Computed values

[r2SCAN+rVV10] hexagonal La3AgSnSe7 (P6_3, no. 173): ΔE_f = -1.6 eV/atom
[r2SCAN meta-GGA] La2MgSnO6 (P21/c): square root of the per-axis mean-square displacement (MSD) of La at 0 K = 0.033 Å, square root of the per-axis mean-square displacement (MSD) of Mg at 0 K = 0.048 Å, square root of the per-axis mean-square displacement (MSD) of Sn at 0 K = 0.029 Å, square root of the per-axis mean-square displacement (MSD) of O at 0 K = 0.057 Å
[r2SCAN meta-GGA] Ag2HgGeS4 (I-42m): average linear thermal expansion coefficient at 1000 K = 5.8 ×10⁻⁶ K⁻¹, average linear thermal expansion coefficient at 1300 K = 5.9 ×10⁻⁶ K⁻¹
[r2SCAN + SOC] tetragonal Tl2TeBr6 (P4/mnc, no. 128), hole-type charge carriers: (S²σ/τ)_max at T = 300 K = 14 ×10¹⁰ W/(m K² s), (S²σ/τ)_max at T = 600 K = 17 ×10¹⁰ W/(m K² s), (S²σ/τ)_max at T = 900 K = 16 ×10¹⁰ W/(m K² s)
[r2SCAN+rVV10] half-Heusler LaPdBi, absolute temperature 300 K: phonon frequency at which cumulative κ_lat reaches 50% of the total = 50 cm⁻¹, phonon frequency at which cumulative κ_lat reaches 90% of the total = 88 cm⁻¹
[r2SCAN+rVV10] tetragonal CsNaS (P4/nmm, no. 129): vibrational contribution to the free energy at 50 K = 23 meV atom⁻¹, vibrational contribution to the free energy at 100 K = 17 meV atom⁻¹, vibrational contribution to the free energy at 200 K = -8 meV atom⁻¹, vibrational contribution to the free energy at 298 K = -45 meV atom⁻¹, vibrational contribution to the free energy at 600 K = -202 meV atom⁻¹, vibrational contribution to the free energy at 1000 K = -469 meV atom⁻¹
[r2SCAN+rVV10] Cu2CdSiTe2Se2 (Fmm2): square root of the per-axis mean-square displacement (MSD) of Cu at 298 K = 0.139 Å, square root of the per-axis mean-square displacement (MSD) of Cd at 298 K = 0.138 Å, square root of the per-axis mean-square displacement (MSD) of Si at 298 K = 0.099 Å, square root of the per-axis mean-square displacement (MSD) of Te at 298 K = 0.109 Å, square root of the per-axis mean-square displacement (MSD) of Se at 298 K = 0.109 Å
[HSE06 + SOC] orthorhombic BaSn3Te4 (Cmmm, no. 65): conductivity-to-relaxation-time ratio (undoped, a direction, 300 K) = 0.00018 ×10¹⁸ per Ω m s, conductivity-to-relaxation-time ratio (undoped, a direction, 600 K) = 0.036 ×10¹⁸ per Ω m s, conductivity-to-relaxation-time ratio (undoped, a direction, 900 K) = 0.34 ×10¹⁸ per Ω m s, ratio of b-axis electrical conductivity to relaxation time at 300 K without doping = 0.00015 ×10¹⁸ per Ω m s, ratio of b-axis electrical conductivity to relaxation time at 600 K without doping = 0.027 ×10¹⁸ per Ω m s, ratio of b-axis electrical conductivity to relaxation time at 900 K without doping = 0.26 ×10¹⁸ per Ω m s
[r2SCAN+U+rVV10] Hg3VS2F6 (C2/m), at 300 K: Λ_median of heat-carrying phonons = 9.9 nm, κ-weighted median phonon speed = 1.4 km/s, thermal-conductivity-weighted median phonon lifetime = 7.9 ps
[r2SCAN+U] tetragonal Ta2VO6 (P4_2/mnm, no. 136): square root of the per-axis mean-square displacement (MSD) of Ta at 0 K = 0.029 Å, square root of the per-axis mean-square displacement (MSD) of V at 0 K = 0.038 Å, square root of the per-axis mean-square displacement (MSD) of O at 0 K = 0.054 Å
[r2SCAN meta-GGA] colquiriite-type lithium strontium hexafluoroaluminate, absolute temperature 300 K: κ_L = 2.4 W/(m K), lattice thermal conductivity κ_l in the absence of isotopic disorder = 2.4 W/(m K), κ_lat (grain size 100 nm) = 2.0 W/(m K), thermal diffusivity due to phonons = 0.90 mm²/s, volumetric specific heat at constant volume = 2.65 MJ/(m³ K), heat-capacity-weighted anharmonic linewidth (% of frequency) = 6.0; vs lab value: thermal conductivity = 3.3 W/(m K) (trigonal, 300 K)
[r2SCAN meta-GGA] cubic InAl3As4 (P-43m, no. 215): ν of the strongest IR band = 346 cm⁻¹, integrated IR intensity (strongest peak) = 1960 km/mol, infrared intensity sum = 2528 km/mol, highest polar LO phonon frequency = 382 cm⁻¹
[HSE06 hybrid DFT] wurtz-stannite Cu2MgSiSe4: high-frequency dielectric constant ε_∞ = 6.33, index of refraction (n) = 2.52, Δn = 0.080, sub-bandgap reflectance = 0.186, α_el = 26.8 Å³ per formula unit
[HSE06 + SOC] trigonal bismuth tellurium iodide (P3m1, no. 156), n-type conduction: S (300 K, doping 1e+18 cm⁻³) = -345 μV/K, S (300 K, doping 1e+19 cm⁻³) = -152 μV/K, S (300 K, doping 1e+20 cm⁻³) = -50 μV/K
[r2SCAN+U] monoclinic La2ZnMnO6 (P2_1/c, no. 14) (remark: without LO-TO splitting): maximum zone-center phonon frequency (no LO-TO splitting) = 676 cm⁻¹
[HSE06 + SOC] trigonal BaAg2Se2 (P-3m1, no. 164): intrinsic Seebeck coefficient along the a axis at 900 K = -538 μV/K, intrinsic Seebeck coefficient along the c axis at 900 K = -544 μV/K
[r2SCAN meta-GGA] Ba2TaO4 (I4/mmm): energy below which phonons contribute half of the electrical resistivity at 77 K = 13 meV
[HSE06 hybrid DFT] monoclinic lithium titanium pyrophosphate (P2_1, no. 4): high-frequency dielectric constant ε_∞ = 2.69, index of refraction (n) = 1.64, Δn = 0.046, sub-bandgap reflectance = 0.059, α_el = 11.5 Å³ per formula unit
[HSE06 + SOC] monoclinic Na3Mg(CO3)(PO4) (P2_1/m, no. 11), n-type conduction: S (900 K, doping 1e+18 cm⁻³) = -571 μV/K, S (900 K, doping 1e+19 cm⁻³) = -374 μV/K, S (900 K, doping 1e+20 cm⁻³) = -186 μV/K
[r2SCAN meta-GGA] rhombohedral Ag6GeF12 (R-3, no. 148) (remark: may be too low, without LO-TO splitting): highest phonon frequency ω_max = 597 cm⁻¹
[r2SCAN meta-GGA] triclinic SrCa2CuF8 (P-1, no. 2): square root of the per-axis mean-square displacement (MSD) of Sr at 0 K = 0.040 Å, square root of the per-axis mean-square displacement (MSD) of Ca at 0 K = 0.049 Å, square root of the per-axis mean-square displacement (MSD) of Cu at 0 K = 0.047 Å, square root of the per-axis mean-square displacement (MSD) of F at 0 K = 0.065 Å
[r2SCAN meta-GGA] TaO2 (Pbca), at 600 K: lattice thermal conductivity κ_L in the a direction = 5.0 W/(m K), LTC along the b-axis = 4.9 W/(m K), κ_L along c = 5.2 W/(m K)
[r2SCAN + SOC] monoclinic Ge3TeSe2 (P2_1/m, no. 11), hole-type charge carriers (remark: The undoped crystal's own electrons and holes change the coefficient by 10 μV/K or more up to 10¹⁸ per cm³ at 300 K, up to 10¹⁹ at 600 K and up to 10²⁰ at 900 K, and the second set's often at heavier doping and lower temperature too. Those values, of which some even have their sign reversed, hang on the gap, and on giving electrons and holes the same relaxation time. r2SCAN usually makes a gap too narrow. HSE06 gives these bands a gap of 0.42 eV): S (300 K, doping 1e+18 cm⁻³) = 408 μV/K, S (300 K, doping 1e+19 cm⁻³) = 289 μV/K, S (300 K, doping 1e+20 cm⁻³) = 105 μV/K, S (300 K, doping 1e+21 cm⁻³) = 18 μV/K
[r2SCAN and r2SCAN+rVV10] trigonal Ca2In2S5 (P-3m1, no. 164): high-frequency dielectric constant ε_∞ = 5.06, ionic contribution to the dielectric constant = 5.80, index of refraction (n) = 2.25, Δn = 0.009, sub-bandgap reflectance = 0.148, α_el = 30.8 Å³ per formula unit
[r2SCAN meta-GGA] YTiTaO6 (P-31c) (remark: has imaginary modes): high-frequency dielectric constant ε_∞ = 4.63, index of refraction (n) = 2.15, Δn = 0.273, sub-bandgap reflectance = 0.134, α_el = 14.6 Å³ per formula unit, highest polar LO phonon frequency = 742 cm⁻¹
[r2SCAN + SOC] monoclinic In3SbS6 (P2_1/m, no. 11): intrinsic carrier concentration at 900 K = 4.1e+15 cm^-3
[r2SCAN+rVV10] orthorhombic Cs2AgNbSe4 (Fddd, no. 70): Cs-projected ⟨ω_ph⟩ = 54 cm⁻¹, Ag-projected ⟨ω_ph⟩ = 88 cm⁻¹, Nb-projected ⟨ω_ph⟩ = 224 cm⁻¹, Se-projected ⟨ω_ph⟩ = 132 cm⁻¹
[r2SCAN meta-GGA] rhombohedral Sr2CuO2Cl (R-3m, no. 166): theoretical band gap = 2.9 eV
[HSE06 + SOC] BaAu2Te2 (I41/amd), electrons: S (300 K, doping 1e+18 cm⁻³) = -433 μV/K, S (300 K, doping 1e+19 cm⁻³) = -240 μV/K, S (300 K, doping 1e+20 cm⁻³) = -82 μV/K
[r2SCAN meta-GGA] orthorhombic Ga2MoO4(SeO3)2 (Pnma, no. 62): rms displacement of Se along the a axis at 298 K = 0.078 Å, r.m.s. amplitude of vibration of selenium parallel to the b axis at 298 K = 0.079 Å, rms thermal displacement of Se atoms parallel to c at 298 K = 0.080 Å, rms displacement of O along the a axis at 298 K = 0.105 Å, r.m.s. amplitude of vibration of oxygen parallel to the b axis at 298 K = 0.093 Å, rms thermal displacement of O atoms parallel to c at 298 K = 0.105 Å
[r2SCAN+U] ZnV2O4 (I41/a), at 600 K: lattice thermal conductivity κ_L in the a direction = 11 W/(m K), LTC along the b-axis = 11 W/(m K), κ_L along c = 12 W/(m K)
[r2SCAN meta-GGA] monoclinic calcium metatantalate (C2/m, no. 12), absolute temperature 300 K: Λ_median of heat-carrying phonons = 32 nm, κ-weighted median phonon speed = 2.6 km/s, thermal-conductivity-weighted median phonon lifetime = 12 ps